Task: estimate the EAM (force field) result for the (11-20) surface of AgCu2 [No. 151] (t_film = 8.4 Å).
Answer: surface energy 1.18 J/m²

Q: What does rigid-ion Morse (force field) give for LiAlSiGeO6 [No. 3]?
A: The highest zone-centre vibration of the computed cell is 1072 cm⁻¹.

Q: What does r²SCAN give for the (10-10) surface of Mg3Y3AuCu2 [No. 189] (t_film = 19.2 Å)?
A: The density of states within about 0.2 eV of the Fermi level is 0.860 states/eV per atom.

Task: estimate the HSE06 result for Co incorporated on the Mg sublattice (CoMg) (4-fold site) in Mg2SiO4 [No. 36] (sublattice concentration 1/12).
Answer: theoretical widest gap near the Fermi level 5.091 eV, theoretical gap between filled and empty levels 5.091 eV, net spin moment of the cell 3 μB and largest spin moment on one atom 2.669 μB
When undoped Mg2SiO4 (forsterite, Pnma) is measured, the band gap is 8.8 eV (298 K, approximate value).

Task: estimate the r²SCANh+SOC result for Sc4Tl3InSe8 [R-3m].
Answer: theoretical band gap 0.92 eV

Task: estimate the PBEsol result for Cu2Sn3 [No. 194].
Answer: formation energy -0.03 eV per atom

Task: estimate the r²SCAN result for the (010) surface of ZrGa2 [No. 65] (t_film = 19.2 Å).
Answer: work function 3.95 eV

Q: What does rVV10 give for a neutral Li-on-Te antisite (LiTe) in Li3HTeO4 [No. 11] (36 atoms per supercell)?
A: The theoretical widest gap near the Fermi level is 2.449 eV and the theoretical gap between filled and empty levels is 0.776 eV.

Task: estimate the r²SCAN result for the (010) surface of CaYO4 [No. 8] (t_film = 3.7 Å).
Answer: surface energy 1.05 J/m²

Task: estimate the LDA result for cubic KTaO3.
Answer: median energy of the optical transitions 6.040 eV

Task: estimate the r²SCAN result for a neutral missing O atom (VO) (site 1 of 7) in Ba2Zr6O13 [No. 12] (pure-element reservoirs, 42-atom supercell).
Answer: formation energy 6.21 eV

Q: What does r²SCAN+D4+SOC give for a neutral missing La atom (VLa) (next to 3 P and 3 S) in La3P2S [No. 164] (pure-element reservoirs, 54-atom supercell) (remark: doubtful: it includes the strain energy of another functional's geometry)?
A: The formation energy is 4.45 eV.

Q: What does Stillinger-Weber (force field) give for CdHg5S2Se4 [No. 1]?
A: The volume is 27.0 Å³ per atom.

Task: estimate the LDA result for a neutral Mo vacancy (14-fold site) in Mo2N [Pmmn] (24-atom cell).
Answer: density of states within about 0.4 eV of the Fermi level 0.532 states/eV per atom

Task: estimate the HISS result for the (100) surface of ordered CdSe0.4Te0.6 [No. 44] (t_film = 9.0 Å).
Answer: ionization potential 6.24 eV

Task: estimate the MACE-MPA-0 (machine-learned potential) result for Ti2Co3Pt3 [No. 166].
Answer: elastic constant C44 111.2 GPa, highest zone-centre vibration of the computed cell 274.4 cm⁻¹, Poisson's ratio (Hill average) 0.280, longitudinal speed of sound in a polycrystal 5.595 km/s, transverse speed of sound in a polycrystal 3.092 km/s and elastic Debye temperature 428.4 K

Task: estimate the r²SCAN result for the (100) surface of ordered Mg0.6Hg0.4Se [No. 119] (t_film = 8.5 Å).
Answer: ionization potential 5.78 eV

Task: estimate the HSE12s result for Ga7SeN8 [No. 8] (middle pair) (remark: doubtful: it includes the strain energy of another functional's geometry).
Answer: interaction energy of the pair (negative for attraction) -1.521 eV

Q: What does N12 give for the (100) surface of Sr2PtZn [No. 11] (t_film = 5.8 Å)?
A: The theoretical band gap is 0.00 eV.

Task: estimate the HSE06 result for the (11-20) surface of Mg2PbS3 [P-3m1] (9.5 Å film).
Answer: theoretical band gap 1.51 eV

Task: estimate the r²SCAN result for the (100) surface of Hg3STe2 [No. 36] (t_film = 6.7 Å).
Answer: electron affinity 4.17 eV

Task: estimate the PBEsol result for BaGaAl [No. 129].
Answer: shear modulus (Hill average) 22.52 GPa, Young's modulus (Hill average) 53.53 GPa, elastic constant C11 77.43 GPa, elastic constant C12 11.60 GPa, elastic constant C13 18.14 GPa and elastic constant C33 29.67 GPa

Q: What does r²SCAN+rVV10 give for a neutral Ru-on-Y antisite (RuY) (8-fold site) in Y3Ru2Ni [No. 123] (pure-element reservoirs, 24-atom supercell) (remark: doubtful: a label or description may not fit the structure that was computed)?
A: The formation energy is 2.18 eV.

Task: estimate the PBEsol result for the (001) surface of HfCrP [Pnma] (11.2 Å film).
Answer: work function 3.95 eV

Task: estimate the PBEsol result for a neutral Si interstitial (Si_i) in Sn3Ge3Si [No. 44] (28 atoms per supercell).
Answer: density of states within about 0.4 eV of the Fermi level 0.208 states/eV per atom

Task: estimate the r²SCAN result for P substituting for As in Hf4Bi2SbAs [P-3m1] (1 in 4).
Answer: lattice constant a 4.014 Å, lattice constant c 13.47 Å, mean distance from the doped site to its 6 nearest neighbours 2.539 Å and change in volume per atom -0.544 %

Task: estimate the r²SCAN+D3(BJ) result for a neutral missing In atom (VIn) in CuInHf2O6 [No. 146] (40 atoms per supercell) (remark: doubtful).
Answer: net spin moment of the cell 3 μB and largest spin moment on one atom 0.609 μB

Task: estimate the PBEsol result for Ba4NiSbO8 [No. 65] (remark: doubtful: the moment doesn't fit the electron count, so bands are partly filled on this k-mesh).
Answer: largest spin moment on one atom 0.720 μB

Task: estimate the r²SCAN+rVV10 result for a neutral La vacancy in La2FePdO6 [R-3] (30-atom cell) (remark: not the ground state).
Answer: density of states within about 0.4 eV of the Fermi level 0.054 states/eV per atom, spin polarisation near the Fermi level -7.40 %, net spin moment of the cell 15 μB and largest spin moment on one atom 3.857 μB

Q: What does PET-MAD-S 1.6 (machine-learned potential) give for Mg3Y3CuGe2 [No. 189] (remark: without LO-TO splitting)?
A: The highest zone-center phonon frequency is 298 cm⁻¹.

Task: estimate the HSE06 result for the (110) surface of CaBi2O4 [No. 12] (t_film = 13.3 Å).
Answer: theoretical band gap 3.16 eV

Q: What does HSE06 give for the (110) surface of V5Cr3 [No. 123] (t_film = 6.1 Å) (remark: doubtful: it includes the strain energy of another functional's geometry)?
A: The surface energy is 3.12 J/m².